Calculated properties

Crystal & Space group & System & Functional & Remark & Result \\
\hline
bare Ge(100) slab with p(2×2) dimer buckling & - & N atom (bonded to 2 C and Sn; one of 2 alike) of intact adsorbed Sn(NMe2)4, adsorbate coverage of 0.78 per nm² & r²SCAN ΔSCF on r²SCAN+rVV10 geometries & not checked against measurements; at best metastable, as a reacted form is lower; less sure, as electrons probably drifted into a level that the hole pulls down & N 1s XPS peak shift in binding energy, referenced to the N site bonded to 2 C and Sn in the gas-phase TDMASn precursor -0.11 eV; ΔBE_FS(N 1s) vs. N bonded to 2 C and Sn in gas-phase Sn(N(CH3)2)4 -1.70 eV \\
zinc blende InP & - & substitutional carbon impurity at the phosphorus site complexed with a substitutional selenium impurity at the phosphorus site, defect charge 0, Cs point symmetry & RPBE at r²SCAN's lattice & - & average C–In bond length (4 bonds of the defect C, 64-site supercell, single k-point) 2.227 angstrom \\
β-ZrF$_{4}$($\bar{1}$11) slab & - & ligand transfer F* + BBr3 → Br* + BFBr2, which hands Br to a top Zr atom (originally bonded to 6 F), lateral cell area of 1.80 nm² & HSE06-D3(BJ)//r²SCAN+rVV10 & not checked against measurements & ΔE$_{ads}$ before reaction (negative if bound) -0.63 eV; E$_{rxn}$, isolated reactants to isolated products -0.44 eV; reaction energy with products still adsorbed, relative to the separated reactants -0.97 eV; E$_{des}$(product) 0.53 eV \\
decomposition of adsorbed AlH(CH$_{3}$)$_{2}$ to adsorbed AlH(CH$_{3}$) and CH$_{3}$ over Al/Rh-terminated RhAl(110) with 15.8 preadsorbed rhodium atoms per square nanometer & - & simulation cell of 1.01 nm² in the surface plane & optB88-vdW//rev-vdW-DF2 & this method puts whole depositions too far uphill; a bond is so stretched that an adsorbate may be little more than its pieces; a pose with a barely broken bond is lower; an adsorbed state may be short-lived; it may split as it lands & ΔE$_{rxn}$ (species adsorbed separately) -0.31 eV \\
reaction CH$_{3}$CH(CH$_{3}$)OH* → CH$_{3}$C(CH$_{3}$)OH* + H* on Mo(110) with 1.1 toluene per nm² preadsorbed & - & simulation cell of 1.75 nm² in the surface plane & RPBE//rev-vdW-DF2 & - & activation barrier relative to the adsorbed reactant 1.16 eV \\
OH⁻ + N(CH$_{3}$)$_{4}$⁺ cleavage of the B-O bond, borosilicate glass cluster model BF$_{2}$-OSi(OH)$_{3}$, in water & - & associative mechanism, 3 additional explicit waters, preformed etchant complex at 1 mol/L & PBE0-D3(BJ)/SMD//B3LYP-D4 & this method missed its lab check; no saddle was found, so a constrained structure stands in for it; in ωB97M-V/SMD it lies below a neighboring minimum, so is no barrier from that side & ΔG‡(TS1) relative to separated reactants (B–O formation + 2 H transfers, 25 °C) -27.8 kJ mol⁻¹ \\
wurtzite GaN & P63mc & Re on Ga's site, charge 0, atom: N with 3 Ga at 1.94 to 1.95 Å and 1 Re at 2.00 Å, 2.0 Å from the defect & PBEsol ΔSCF on r²SCAN geometries & such values missed their lab check & E$_{B}$(N 1s) − E$_{B}$(N 1s, perfect crystal) 0.10 eV \\
a single Ag adatom on monolayer WS2 under 3% of biaxial tension & - & - & HSE06+D3(BJ)//r²SCAN+rVV10 & the same calculation in r2SCAN+rVV10 missed its lab check on metal adatoms & adatom binding energy relative to the free atom (negative = bound) -0.716 eV \\
BPSG dielectric containing three boron and two phosphorus atoms per 14 silicon atoms (represented by Si$_{28}$B$_{6}$P$_{4}$O$_{75}$) & - & reaction B-O + HBr → B-Br + H-O of one molecule with one B-O bond, 1.38 Å B–O bond, the one site taken for a low TS, attacked B neighbours 3 O, leaving O neighbours 1 B and 1 Si, 127° to the bond, TS configuration & r²SCAN+rVV10 & the glass is a bond-switching model & imaginary normal-mode frequency with the remainder of the glass matrix immobilized 295 1/cm; separation between the B under attack and the departing O 1.55 angstrom; distance between the attacked B and the Br of the molecule 2.51 angstrom; interatomic distance between the reacting molecule's Br and the migrating H 1.90 angstrom; O(leaving)–H(transferred) distance 1.08 angstrom \\
S in place of one Ta atom 3.7 Å below the N-terminated ε-TaN(10-11) surface & - & - & rev-vdW-DF2 & this method missed its lab check on pure metals; metastable, as a structure with a displaced host atom lies over 1 eV lower & substitution energy of S for Ta (S referenced to gas-phase H$_{2}$S minus H$_{2}$, Ta to solid Ta) 7.02 eV \\
ZnO & P6$_{3}$mc & Cu substituting for Zn at a mixed (a+c) threading dislocation, slip vector 1/3⟨11-23⟩, slip plane (1$\bar{1}$00), line sense [0001], minimum-energy core found, single defect in a cell 10.4 Å long along the line & dielectric-dependent r²SCAN hybrid on r²SCAN geometries & the same calculation in r2SCAN missed its lab check in Si; may not be converged with the cell's size & defect–dislocation binding energy for q = 0, positive for attraction 0.81 eV \\
hydroxylated ($\bar{1}$11) surface of monoclinic ZrO$_{2}$ with 4.5 bridging OH groups per nm² & - & C atom (bonded to 2 H, C and Ga; C-C 1.52 Å, C-Ga 2.03 Å) of intact adsorbed GaEt3, adsorbate coverage of 0.75 per nm² & PBEsol ΔSCF on r²SCAN+rVV10 geometries & its lab check passed, but had no case like this; a bond of the surface opens & C 1s binding energy (referenced to the vacuum level of the adsorbate-free surface, calibrated to one measured line) 288.43 eV \\
otherwise clean Si0.5Ge0.5(001)-2×1, strained to the lattice of Si (−2.0%) & - & reaction GeH3* → GeH2* + H* (decomposition of an adsorbed fragment; the group's H moves to a surface Si atom that is three or more bonds from its site, and its Ge atom bonds to a surface Ge atom that is two bonds from its site) at the two atoms of one dimer (Si-GeH3 and Si-H), 2.36 nm² cell & r²SCAN+rVV10 & a structure isn't fully relaxed; one random arrangement of the alloy; the reference surface relaxed to a lower form & E$_{ZPE}$(TS) − E$_{ZPE}$(initial state) -0.11 eV \\
interstitial O near the interface of SiO2 on 4H-SiC(11-20) & - & 7.4 Å into the 4H-SiC from interface 2, bonded to 1 C + 2 Si at charge +2, bonded to 4 Si at charge -2 & DFT-HSE06 & one site in one model & net spin magnetic moment in charge state +2 0.00 μ_B; shortest interatomic distance from the O atom to a bonded neighbour, C, charge state +2 1.320 angstrom; atomic charge of O in the intrinsic atomic orbital basis, charge state +2 -0.50 e \\
amorphous Ga-Zn mixed oxide with a molar Ga-to-Zn ratio of 1:2 & - & O atom (neighbours Ga at 1.88 Å (which has 3 O), Zn at 1.93 Å (4 O), Zn at 2.00 Å (5 O), Zn at 2.09 Å (4 O); 2.92 Å from the defect) at an O vacancy holding one H (charge 0; as H on metal; the missing O was bonded to 1 Ga and 2 Zn; nearest metals Zn at 1.7 Å, Ga at 1.9 Å, Zn at 2.3 Å, Zn at 3.2 Å and Zn at 3.4 Å) & DFT-r2SCAN & not checked against measurements; a learned potential made the glass; it may ionize in a larger cell; this form is never the stable one in HSE06 & Fermi contact coupling A$_{iso}$ of ¹⁷O -66.0 MHz; ¹⁷O hyperfine principal value (smallest in magnitude) -56.8 MHz; intermediate-magnitude principal component of the oxygen-17 hyperfine interaction -57.1 MHz; principal value of A(¹⁷O) with the largest magnitude -84.2 MHz \\
the gas-phase protolysis Hf(CH3O)2(NH2)2 + NH3 → Hf(CH3O)(NH2)3 + CH3OH & - & - & transition-state theory with Eckart tunneling on CCSD(T)//ωB97X-D3(BJ) & the same calculation in ωB97M-V missed its lab check on rates; its basis overbinds saddles with such heavy atoms, so the barrier is probably too low & log10 of the high-pressure-limit rate constant (cm³ molecule⁻¹ s⁻¹) at 100 °C -19.4; log10 of the high-pressure-limit rate constant (cm³ molecule⁻¹ s⁻¹) at 200 °C -17.3; log10 of the high-pressure-limit rate constant (cm³ molecule⁻¹ s⁻¹) at 300 °C -16.4; log10 of the high-pressure-limit rate constant (cm³ molecule⁻¹ s⁻¹) at 400 °C -16.0 \\
gas-phase dissociation BMe2(dmae) → BMe(dmae) + CH3 & - & dmae: 2-dimethylaminoethoxo & ωB97M-V//ωB97X-D3(BJ) & not checked against measurements & energy required to break the bond at T = 0 K 4.21 eV \\
amorphous Ga-Zn oxide (Ga:Zn = 1:5) & - & Ga atom (bonded to 4 O; 3.61 Å from the defect) at an O vacancy (charge +2; the missing O was bonded to 4 Zn; nearest metals Zn at 1.6 Å, Zn at 1.9 Å, Zn at 2.2 Å, Zn at 2.5 Å and Zn at 3.1 Å) & LAK on r²SCAN geometries & such values missed their lab check; a learned potential made the glass; includes a lasting rearrangement of the glass & C_Q (e²qQ/h) of ⁷¹Ga 13.3 MHz \\
hydroxylated α-Al$_{2}$O$_{3}$ (0001) facet with bridge-bonded OH at a surface concentration of 15.3/nm² & - & Cl atom (in Cl4Si2; bonded to Si) of the adsorbed product of the step O-H* + O-Si(SiCl3)Cl2* → (O)2Si(SiCl3)Cl* + HCl (earlier: Si2Cl6 binds at O-H and loses Cl as HCl; SiCl3 = trichlorosilyl), adsorbate coverage of 0.73 per nm² & PBEsol ΔSCF on r²SCAN+rVV10 geometries & not checked against measurements; the product may have lower forms & Cl 2p3/2 binding energy minus that of Cl bonded to Si in gaseous Si$_{2}$Cl$_{6}$ -2.87 eV \\
Si–H hydrolysis step for Si(SiH$_{3}$)(OH)$_{2}$-H in water, facilitated by NH$_{3}$ (silicon cluster model) & - & microsolvated by 3 extra waters, 1 mol/L etchant, associative route & DLPNO-CCSD(T)/CBS//B3LYP-D4 plus ωB97M-V/SMD solvation & this method missed its lab check & reactant-complex free energy at 25 °C, referenced to the free reactants 20.2 kJ mol⁻¹; first transition-state free energy with respect to infinitely separated reactants (silicon–oxygen bond formation and hydrogen transfer, 25 °C) 58.7 kJ mol⁻¹; free energy ΔG of the reaction intermediate referenced to infinitely separated reactants (adduct, 25 °C) 50.7 kJ mol⁻¹; Gibbs free energy ΔG at 25 °C of the second transition state, in which the Si–H bond breaks and hydrogen is transferred, referenced to infinitely separated reactants 81.4 kJ mol⁻¹; ΔG$_{PC}$ relative to isolated reactants (T = 25 °C) -67.7 kJ mol⁻¹ \\
hydroxylated (101) surface of α-cristobalite SiO$_{2}$, 4.9 OH nm⁻², all single silanols & - & reaction O-SbCl2* + H2S → O-SbCl(SH)* + HCl (co-reactant's ligand exchange; following O-H* + SbCl3 → O-SbCl2* + HCl; the grafted Sb is bonded to one O of the surface), 1.63 nm² slab cell & transition-state theory on ωB97M-V//r²SCAN+rVV10 & r2SCAN+rVV10 missed its lab check on barriers; a higher saddle may lie on the way & base-10 logarithm of the rate constant (s⁻¹) at 300 °C, with the adsorbed state as the initial state 3.3; base-10 logarithm of the rate constant (s⁻¹) at 400 °C, with the adsorbed state as the initial state 4.4 \\
SiH$_{2}$I$_{2}$ adsorbate on bixbyite In$_{2}$O$_{3}$(111) bearing 3.4 bridging F per nm² from fluorination & - & coverage 0.56 per nm², reacted: split into SiH2I (on O) and I (on In), 1 I-Si bond opened & ωB97M-V//r²SCAN+rVV10 & not checked against measurements; other products may be lower & reactive chemisorption energy, gas-phase reference (negative = exothermic) -2.57 eV \\
bare Ir(111) & - & Cl atom (in Cl2MoO; bonded to Mo, and to Ir of the surface) of the adsorbed product of the step MoO2Cl2 → MoOCl2* + O*, coverage 0.98 per nm² & PBEsol ΔSCF on r²SCAN+rVV10 geometries & its lab check passed, but had no case like this; the product may have lower forms & Cl 2p3/2 core-level binding energy relative to E$_{F}$ (calibrated against one experimental peak) 198.71 eV \\
NiSi & Pnma & randomly placed Sn atoms on Si sites, 6.2 per 100 lattice sites, or 12% of the Si sites & r²SCAN on PBEsol geometries & - & approximate Ni share of the projected DOS at the Fermi level 79 %; approximate Si share of the projected DOS at the Fermi level 17 %; approximate Sn share of the projected DOS at the Fermi level 5 % \\
α-quartz GeO$_{2}$ & P3$_{1}$21 & substitutional hafnium impurity at the germanium site complexed with a substitutional hafnium impurity at the germanium site, charge +1, spin 1/2, about C1 symmetry, nucleus: Ge with 4 O at 1.72 to 1.75 Å, 3.68 Å from the atom with the most spin & PBEsol on HSE06 geometries & a lower, rearranged state exists & local spin population from Voronoi analysis -0.001 electrons \\
β-Si$_{3}$N$_{4}$(0001) (NH$_{2}$: 6.0 nm⁻², NH: 6.0 nm⁻²) & - & band of the antisymmetric N-H stretch of NH2 bonded to Hf and N (one mode per cell) at the reacting site after the step N-HfCl3* + N2H4 → N-HfCl2(NHNH2)* + HCl (earlier: HfCl4 binds at N-H and loses Cl as HCl), lateral cell size 1.5 nm² & r²SCAN+rVV10 & the product may have lower forms & average length of the stretching bonds 1.016 angstrom; k$_{∥}$ (Cartesian, interatomic, along the bond) 39.6 eV/Å² \\
gas-phase protolysis Pt(MeCp)(CH3)3 + (CH3)3CNH2 → Pt((CH3)3CNH)(MeCp)(CH3)2 + CH4 & - & - & transition-state theory with Eckart tunneling on ωB97M-V//ωB97X-D3(BJ) & this method missed its lab check on rates & log10 of the high-pressure-limit rate constant (cm³ molecule⁻¹ s⁻¹) at 100 °C -42.7; log10 of the high-pressure-limit rate constant (cm³ molecule⁻¹ s⁻¹) at 200 °C -37.2; log10 of the high-pressure-limit rate constant (cm³ molecule⁻¹ s⁻¹) at 300 °C -33.6; log10 of the high-pressure-limit rate constant (cm³ molecule⁻¹ s⁻¹) at 400 °C -30.9 \\
amorphous HfF$_{4}$ (a-HfF$_{4}$) & - & ligand transfer F* + Si(CH3)3(NMe2) → NMe2* + SiF(CH3)3, which hands NMe2 to a top Hf atom (originally bonded to 6 F), lateral cell area of 1.39 nm² & RPBE//r²SCAN+rVV10 & not checked against measurements; one site of one small amorphous model & ΔE$_{ads}$ before reaction (negative if bound) -0.01 eV; E$_{rxn}$, isolated reactants to isolated products 0.04 eV; reaction energy with products still adsorbed, relative to the separated reactants 0.53 eV; E$_{des}$(product) -0.49 eV \\
SiH$_{3}$N(CH$_{3}$)$_{2}$(ads) → SiH$_{2}$N(CH$_{3}$)$_{2}$(ads) + H(ads) on Si-terminated RhSi(011), MnP structure with axes b < a < c, at an Cl precoverage of 7.6 nm⁻² & - & simulation cell of 1.58 nm² in the surface plane & rev-vdW-DF2 & the layer rearranges into a higher form than its reference, and a lower one may exist & TS Si···H distance (bond cleavage) 2.09 angstrom; TS imaginary mode frequency with a frozen slab (absolute value) 371 1/cm; net adsorbate charge at the transition state from Bader analysis 0.19 e; change in forward activation energy on including zero-point energy -0.06 eV \\
zinc on the hafnium site near the interface of a-HfO$_{2}$ on a-In$_{3}$GaZn$_{2}$O$_{8}$ & - & interface 2, depth 1.7 Å into a-HfO$_{2}$, 6 oxygen neighbors & DFT-HSE06 & one site in one model; this method missed its lab check & one third of the trace of the 17O hyperfine tensor A, atom with the most spin, charge state +1 -46.3 MHz \\
amorphous Ga-Zn mixed oxide with a molar Ga-to-Zn ratio of 5:1 & - & O atom (bonded to 3 Ga; 2.90 Å from the defect) at interstitial H (charge -1; as H on metal; nearest metals Ga at 1.6 Å, Ga at 2.3 Å, Ga at 2.8 Å, Ga at 2.9 Å and Zn at 3.0 Å) & DFT-r2SCAN & not checked against measurements; a learned potential made the glass; usually not the lowest form at this charge; without the cell's charged background, about 0.2 eV higher per unit of positive charge; with the core hole its sign may differ & ΔE$_{B}$(O 1s, initial state) with respect to the pristine-film O average 0.41 eV; O 1s binding energy shift in the initial-state approximation, relative to the same atom without the defect -0.12 eV \\
a-InGaZnO (In:Ga:Zn = 3:2:1) & - & O atom (bonded to 2 In, 1 Ga and 1 Zn; 3.52 Å from the defect) at interstitial H (charge +1; as a hydroxyl; nearest metals In at 2.5 Å, Zn at 2.5 Å, Zn at 2.8 Å, In at 2.9 Å and In at 3.0 Å) & HSE06 on r²SCAN geometries & such values missed their lab check; a learned potential made the glass & ¹⁷O quadrupole coupling constant (C_Q) 1.61 MHz \\